Simulation summary

orthorhombic BaSrAl4Ge4 (Cmmm)
functional: GGA-PBEsol
mean separation ⟨d⟩ between strontium and its 16 closest neighbors: 3.557 Å